Simulation summary

| formula | symmetry | method | density [g/cm³] | energy above competing phases [meV/atom] | cohesive energy [eV/atom] |
|---|---|---|---|---|---|
| Mg3B2N4 | I213 | r2SCAN | 2.20 | 117 | 5.08 |